## NaKSO4 (space group P-3m1)
HSE06 results
calculated lowest direct bandgap: 7.07 eV
D_calc: 2.63 g/cc
formation energy ΔE_cp relative to the most competing phases: 35 meV per atom